Calculated properties

AlVO4 (space group Cmcm) / r2SCAN / density: 3.65 g/cm³ / energy above competing phases: 21 meV/atom / cohesive energy: 6.11 eV/atom
CsCdInS3 (space group Cmcm) / vdW-DF3-opt2 / density: 4.65 g/cm³ / energy above competing phases: 92 meV/atom
MgTiSb2O8 (space group Cmm2) / r2SCAN / density: 5.55 g/cm³ / energy above competing phases: 31 meV/atom / cohesive energy: 5.12 eV/atom
KNa11Al4F24 (space group R3) / r2SCAN / density: 2.94 g/cm³ / energy above competing phases: 20 meV/atom / cohesive energy: 4.59 eV/atom
RhGa8 (space group C2/m) / r2SCAN / density: 7.11 g/cm³ / cohesive energy: 3.26 eV/atom / states at Fermi level: 0.334 per eV per atom
Ba8Bi7NiO24 (space group R-3) / r2SCAN / density: 7.87 g/cm³ / energy above competing phases: 20 meV/atom / cohesive energy: 4.60 eV/atom / states at Fermi level: 0.08 per eV per atom
NiSi3P4 (space group I-42m) / r2SCAN / density: 3.20 g/cm³ / energy above competing phases: -14 meV/atom / cohesive energy: 4.32 eV/atom
Ra4Ba2Hf5TiO18 (space group P-3m1) / r2SCAN / density: 9.16 g/cm³ / energy above competing phases: 9 meV/atom / cohesive energy: 6.80 eV/atom
MgAl2GeN4 (space group Pmn21) / r2SCAN / density: 3.89 g/cm³ / energy above competing phases: 5 meV/atom / cohesive energy: 5.17 eV/atom
IrZn2 (space group I4/mmm) / r2SCAN / density: 13.15 g/cm³ / energy above competing phases: 68 meV/atom / cohesive energy: 3.58 eV/atom / states at Fermi level: 0.23 per eV per atom
MnCo3 (space group P4/mmm) / r2SCAN / density: 8.30 g/cm³ / energy above competing phases: 8 meV/atom / cohesive energy: 4.46 eV/atom / states at Fermi level: 0.69 per eV per atom
ScMgB4 (space group Pmmm) / r2SCAN / density: 3.18 g/cm³ / energy above competing phases: -4 meV/atom / cohesive energy: 5.63 eV/atom / states at Fermi level: 0.19 per eV per atom
Ba3LaRuO6 (space group R-3c) / r2SCAN / density: 6.70 g/cm³ / energy above competing phases: 16 meV/atom / cohesive energy: 5.71 eV/atom
PdSbTe (space group P213) / r2SCAN+rVV10 / density: 8.31 g/cm³ / energy above competing phases: -33 meV/atom / cohesive energy: 3.63 eV/atom / states at Fermi level: 0.43 per eV per atom
Bi4Ti3O12 (space group I-43d) / r2SCAN+U / density: 6.17 g/cm³ / energy above competing phases: 40 meV/atom [measured: Bi4Ti3O12 (phase not stated): density 7.8 g/cm³ (single crystal, pycnometric)]
Hf5O2N5 (space group C2/m) / r2SCAN / density: 11.88 g/cm³ / energy above competing phases: 57 meV/atom / cohesive energy: 7.49 eV/atom / states at Fermi level: 0.08 per eV per atom